With vdW-DF-cx, we obtain for Ru3Co2Ni (P-3m1) (remark: doubtful: it includes the strain energy of another functional's geometry) a formation energy of 0.28 eV/atom.